r2SCAN+rVV10//rev-vdW-DF2 gives the reaction HCN* → CH* + N* on Si-terminated tetragonal WSi2(112) precovered with 14.5 Si per nm² (1.24 nm² cell) (remark: not checked against measurements; an adsorbed state may be short-lived; the search may have missed a lower arrangement of the layer) a Δ_rE for separately adsorbed species of -2.25 eV. r2SCAN+rVV10 gives cation-codoped polar orthorhombic ZrO2 containing Sc (12.5% of cation sites) and W (6.25% of cation sites) (stress-free, single Zr26Sc4W2O64 special quasirandom structure, collective polarization reversal through the nonpolar tetragonal intermediate) (remark: not checked against measurements) a polarization switching barrier of 24.6 meV per formula unit, an E_reversed − E_initial (dopants fixed in place) of 0.2 meV per formula unit and a ½ΔP on switching, c-axis component of 50.5 μC/cm2. rev-vdW-DF2 gives the elementary step HCOOH* → COOH* + H* on N(CH3)2-covered Mo(110) with 2.7 preadsorbed N(CH3)2 per nm² (periodic surface cell of 1.12 square nanometres) a r(C···H) of the scissile bond in the transition structure of 1.43 Å, an abs(ν_imag) at the TS, rigid slab of 548 cm-1, a net Bader charge on the adsorbate in the activated complex of -1.02 e and an E_ZPE(TS) − E_ZPE(IS) of -0.13 eV. r²SCAN gives F trapped at a vacancy in Zr (P63/mmc) (F next to 5 Zr) (remark: not checked against measurements) a ZPE-uncorrected E_bind(F_i–vacancy) with attraction taken as positive of 0.56 eV and a vacancy trapping energy of interstitial fluorine with zero-point correction (positive when trapping is favorable) of 0.56 eV. HSE gives Mg incorporated on the Hf sublattice next to C incorporated on the O sublattice (Mg_Hf–C_O) in ferroelectric orthorhombic hafnia (charge +1, spin 1/2, on the O site with 3 Hf at a mean 2.10 Å, about C1 symmetry, nucleus: Hf with 6 O at 2.10 to 2.26 Å and 1 C at 2.26 Å, 2.26 Å from the atom with the most spin) (remark: the electron may be partly the host's own; the isotropic part lacks core polarization) a principal component of A(¹⁷⁷Hf) with the smallest absolute value of 0.13 MHz, a hafnium-177 hyperfine interaction tensor eigenvalue with the middle absolute value of -13.2 MHz and a ¹⁷⁷Hf HFC principal value A_ii (greatest in magnitude) of -14.0 MHz. r2SCAN+rVV10//rev-vdW-DF2 predicts that the reaction 1/2 [RuF5]2(g) + 7/4 Si2H6(g) → RuSi(s) + 5/2 SiH2F2(g) + 11/4 H2(g) (remark: this method missed its lab check, putting depositions too far uphill) has a ΔE_el for the reaction of -11.20 eV, a thermodynamic driving force as ΔG of reaction at 200 °C, each gas at 1 bar of -12.94 eV, a thermodynamic driving force as ΔG of reaction at 300 °C, each gas at 1 bar of -13.28 eV and a thermodynamic driving force as ΔG of reaction at 400 °C, each gas at 1 bar of -13.62 eV. r²SCAN gives the recoil ejection of Br from the surface of rearranged form of amorphous Al2O3 with OH, then modified (OH replaced by Br: 0.9 per nm²) (kick along the outward normal to the Br atom, which has 1 Br-Al bond to the surface and lies 0.55 Å below the highest atom, 1.11 nm² cell at 0 K) (remark: a learned potential made the glass) a pre-kick Br-Al surface-attachment bond length of 2.34 Å, a net atomic charge from Bader analysis of the Br atom about to be kicked of -0.78 e and an avg. Bader charge (bonded Al neighbors, pre-kick) of 2.44 e. PBEsol ΔSCF on r2SCAN geometries predicts that H in an interstitial position next to Si incorporated on the Y sublattice (H_i–Si_Y) in C-type yttria (charge 0, on the Y site with 6 O at 2.28 Å, atom: O with 1 Si at 1.68 Å and 3 Y at 2.40 to 2.55 Å, 1.7 Å from the defect) (remark: such values missed their lab check) has an E_B(O 1s) − E_B(O 1s, perfect crystal) of 1.23 eV. PBE0-D3(BJ)//ωB97X-D3(BJ) gives the gas-phase conversion of RuHCl(CO)3 to RuH2(CO)3 via protonolysis by H2 with release of HCl (remark: the same calculation in ωB97M-V missed its lab check on transition metals' reaction enthalpies) a molar reaction enthalpy Δ_rH at T = 298 K of 76.9 kJ/mol. optB88-vdW//rev-vdW-DF2 gives the reaction Ni(CH2CHCH2)(Cp)* → Ni(cyclo[CCHCHCHCH])(CH2CHCH2)* + H* on Ni/Si-terminated NiSi(111) precovered with 1.9 (Cp) per nm² (periodic surface cell of 1.54 square nanometres) (remark: the same calculation in rev-vdW-DF2 missed its lab check on clean surfaces' barriers; the clean surface's cell may differ in width; it binds differently on the clean surface) a transition-state energy relative to that on the clean surface, both referenced to the gas phase of 0.04 eV. r²SCAN predicts that an O atom (bonded to 4 In; 3.90 Å from the defect) at an O vacancy holding one H (charge -1; as H on metal; the missing O was bonded to 3 In; nearest metals In at 1.7 Å, In at 1.9 Å, In at 2.2 Å, In at 3.3 Å and In at 3.7 Å) in amorphous In2O3 (a-In2O3) (remark: such values missed their lab check; a learned potential made the glass; the structure isn't a minimum in HSE06; it may ionize in a larger cell; metals trap two of the electrons, and in HSE06 such forms are almost never as stable as charge +1) has a C_Q (e²qQ/h) of ¹⁷O of 2.74 MHz and an EFG asymmetry parameter η of 0.28. HSE predicts that an In vacancy next to Sn incorporated on the In sublattice (V_In–Sn_In) in CuAu-I ordered InGaAs2 (chemically ordered alloy, most stable configuration at every charge state) (remark: not checked against measurements) has a P_min (q = -2, E_F at VBM), lowest principal value of the elastic dipole tensor P_ij (P > 0 for expansion) of -12.6 eV, an intermediate principal value of the elastic dipole tensor (positive = expansive) for charge state -2, Fermi level at the VBM of -12.4 eV and a largest principal elastic dipole component, q = -2, Fermi level referenced to and set at the VBM (positive sign for lattice dilation) of -6.0 eV. PBEsol ΔSCF on HSE06 geometries predicts that a Zn atom (bonded to 4 O at 1.94 to 2.22 Å and 1 Cl at 2.43 Å; bonded to the added Cl; 0.2 Å into the amorphous InGaZnO4 from the interface) at an O vacancy with added Cl (charge +1; 2.5 Å into the amorphous InGaZnO4 from the interface) in a stack of amorphous SiO2 on an amorphous InGaZnO4 substrate (remark: atoms' shifts narrowly missed their lab check; one small model of the interface; includes a wider rearrangement of the stack) has a ΔBE(Zn 2p) vs. the interior mean of defect-free amorphous InGaZnO4 of 0.61 eV, a Zn 2p initial-state shift with respect to the average binding energy in the interior of the amorphous InGaZnO4 without the defect of 0.37 eV and a core-hole screening part of the zinc 2p XPS peak shift from the mean position inside the defect-free amorphous InGaZnO4 layer of 0.24 eV. transition-state theory on RPBE//r2SCAN+rVV10 predicts that the reaction O-H* + BCl3 + NMe3 → O-BCl2* + NMe3·HCl (first ligand exchange) on α-cristobalite SiO2(101) with 4.9 single silanols per nm² (1.63 nm² cell) (remark: r2SCAN+rVV10 missed its lab check on barriers; a higher saddle may lie on the way; other bonds change too) has a log10 of the rate constant (s⁻¹) for reaction from the adsorbed state at 100 °C of 7.2, a log10 of the rate constant (s⁻¹) for reaction from the adsorbed state at 200 °C of 8.7, a log10 of the rate constant (s⁻¹) for reaction from the adsorbed state at 300 °C of 9.7 and a log10 of the rate constant (s⁻¹) for reaction from the adsorbed state at 400 °C of 10.4. HSE predicts that interstitial H near the interface of Si3N4 on Si(111) (0.6 Å into the amorphous Si3N4 from interface 1, bonded to 1 N at charge +1, bonded to 1 Si at charge -1) (remark: one site in one model; its rebonding leaves an atom further out short of a bond; its depth differs with its charge; this method missed its lab check) has an effective Hubbard correlation energy U of the defect at charge 0 of -3.18 eV. optB86b-vdW on r2SCAN geometries predicts that Si migration by the vacancy mechanism in Ta2AlC (P63/mmc) (on Al's site, paired with a vacancy of Al) (remark: not checked against measurements) has a solute–vacancy binding energy (positive = attractive) of 0.18 eV. GGA-PBEsol gives a 2-atom Ti cluster on 4H-SiC(0001), with one H on each top Si atom (lowest form found, including any reaction with the surface) (remark: the same calculation in r2SCAN+rVV10 missed its lab check; it reacts with the surface, and a lower structure may well be missing) an average adatom–adatom binding energy per atom of the cluster, isolated-adatom reference (positive = attractive) of 1.33 eV. PBEsol ΔSCF on r2SCAN+rVV10 geometries gives an N atom (bonded to 2 C and Sn; one of 2 alike) of intact adsorbed Sn(NMe2)4 on clean m-ZrO2(-111) (surface coverage 0.75 nm⁻²) (remark: not checked against measurements) a ΔE_B(N 1s) vs. gas-phase Sn[N(CH3)2]4 (N bonded to 2 C and Sn) of -1.04 eV. r2SCAN+rVV10 gives a shorted capacitor of polar (Pca21) Hf0.5Zr0.5O2 (111) between Pt(111) electrodes (6 cation planes thick, ordered alloy, fcc Pt strained to fit the film, abrupt single-domain model, polarization counted from cubic fluorite, with Si in place of all the outermost cations at its top interface, polarized toward the top interface) (remark: not checked against measurements; an electrode reconstructed; rough, as the potential in the film isn't linear; an electrode reconstructed in the reference capacitor) a change in conduction band offset at the top electrode relative to the stoichiometric interface of -0.58 eV. r2SCAN molecular dynamics gives the recoil ejection of H from the surface of H/Si(100)-(2×1) (1 H per dimer atom) + HCl (3.4 nm⁻²) (H bonded to 1 surface Si atom and 2.10 Å lower than the highest atom, initial velocity along the outward normal, 1.18 nm² supercell, T = 0 K) (remark: not checked against measurements) an estimated residual outward kinetic energy of H after escape, for a recoil energy of 3.711 eV of 0.10 eV and an estimated residual outward kinetic energy of H after escape, for a recoil energy of 5.193 eV of 1.63 eV. GGA-PBEsol predicts that substoichiometric polar Pca2_1 Hf0.5Zr0.5O2 with uncompensated oxygen vacancies occupying 1.56% of the O sublattice ((111) film, 0% biaxial strain, Hf16Zr16O63 SQS cell, homogeneous polarization switching via the tetragonal phase) (remark: the same calculation in r2SCAN+rVV10 missed its lab check; real films switch at far lower fields) has an intrinsic E_c from the steepest slope of the path (forward) of 14.1 MV/cm and an E_c,int from the path's maximum slope, backward direction of 13.9 MV/cm. rev-vdW-DF2 on r2SCAN+rVV10 geometries gives the reaction Ca-O + NH3 → Ca-NH2 + H-O of one molecule with one Ca-O bond in amorphous CaMgSi2O6 (at one 2.36 Å bond picked as typical, with the attacked Ca bonded to 6 O, and the leaving O to 1 Si, 1 Mg and 1 Ca at angles of 104° and 129° to the bond) (remark: barely checked against measurements; a learned potential made the glass; other bonds change too; probably about 0.2 eV too low, to judge by coupled cluster on molecules; the search is unsure in glasses with a metal; includes the molecule's move from another atom, where it may react more easily; the attacked bond doesn't fully break) an activation energy relative to the molecule's lowest-energy state next to the bond of 2.33 eV. RPBE gives cadmium sulphide (P63mc) (wurtzite phase, under uniaxial tensile stress in the [0001] direction) (remark: not checked against measurements) an engineering tensile strain at peak stress of 13.1 %. ωB97X-D3(BJ) predicts that the vapor-phase conversion of RuCl4 and GeH4 into RuHCl3 and GeH3Cl by exchange of ligands has a Ge–H bond length (reacting bond, second reactant) of 1.53 Å, a Mayer bond order (MBO) of the reactive Ge–H bond in the second reactant of 0.96 and a Hirshfeld charge on Ge in the second reactant of 0.24 e. HSE gives Ti incorporated on the Hf sublattice next to La incorporated on the Hf sublattice (Ti_Hf–La_Hf) in hafnium orthosilicate (I41/amd) (charge +1, spin 1, about C1 symmetry, nucleus: O with 1 Si at 1.66 Å and 2 Hf at 2.20 to 2.29 Å, 8.21 Å from the atom with the most spin) a ¹⁷O A_iso of -27.3 MHz, an electron–nuclear dipolar coupling constant T for ¹⁷O (A∥ = A_iso + 2T) of -29.7 MHz, a local spin population from Voronoi analysis of 0.355 electrons, a local s-channel spin population (PAW-sphere projection) of 0.009 electrons and a p-orbital spin population in the atom's PAW sphere of 0.307 electrons. DD-r2SCAN gives La on Hf's site next to La on Zr's site in HfZrO4 (Pc) (an ordered alloy, in its lowest form at each charge) (remark: not checked against measurements) an Ω_rel at q = 0 of 29.0 Å^3, a slope of the defect formation energy versus biaxial strain in the (001) plane (tensile positive) for charge state 0 of -530 meV/% and a dE_f/dε (uniaxial stress ∥ [100], tensile ε > 0, q = 0) of -136 meV/%. PBEsol on HSE06 geometries predicts that a N interstitial next to Ge incorporated on the Al sublattice (N_i–Ge_Al) in 2H-aluminum nitride (charge -1, spin 1/2, about Cs symmetry, nucleus: Al with 4 N at 1.87 to 1.89 Å, 4.94 Å from the atom with the most spin, mean of 2 alike) (remark: this charge is never the stable one) has a ²⁷Al C_Q of 2.10 MHz and a local spin population from Voronoi analysis of 0.005 electrons. optB86b-vdW predicts that SnSSe on ZrS2 with the Se plane at the interface (Se-Sn-S upward), sliding from AbC AbC to AbC BcA stacking (sites labeled bottom to top, uppercase for anions and lowercase for cations, strained to the same lattice parameter) (remark: not checked against measurements) has a lattice constant of 3.700 Å, an electrostatic potential step change (top − bottom, in vacuum) of -66.4 mV and a switchable 2D polarization (half the absolute change in out-of-plane dipole moment per unit area) of 0.294 pC/m. optB86b-vdW on r2SCAN geometries predicts that substitutional K (K_Re) in rhenium (P63/mmc) (remark: not checked against measurements; may not be converged with the cell's size) has a solution energy of K relative to bulk K of 7.45 eV. r²SCAN gives vacancy-trapped bromine in tungsten (Pm-3n) (lowest-energy W site, Br coordinated by 10 W) a minimum Br-W distance of 2.53 Å and an off-center displacement of Br from the vacancy at the nearest ideal W site of 0.53 Å. rev-vdW-DF2 gives the reaction HfCp(NH)Cl* → HfCpNCl* + H* on Hf/N-terminated HfN(100) (remark: the barrier may be too low, as DFT didn't follow the whole path) a r(N···H) of the scissile bond in the transition structure of 1.41 Å, an abs(ν_imag) at the TS, rigid slab of 1390 cm-1, a net Bader charge on the adsorbate in the activated complex of -0.93 e and an E_ZPE(TS) − E_ZPE(IS) of -0.12 eV. r²SCAN gives zinc at the coincidence-lattice interface between Cu(111) and the C-terminated (-1-1-1) face of cubic 3C-SiC (one solute per 0.72 nm² of interface, lattice-matched at 13:9 surface cells with a 13.9° twist, mismatch strain of -1.4% and -1.4% taken up by SiC) (remark: not checked against measurements; an idealized interface, with no sites tried inside the SiC; includes a transfer of charge that parted faces wouldn't have) a free-surface segregation energy of a solute from a substitutional site in bulk Cu to the SiC fracture surface (negative if bound) of -0.44 eV.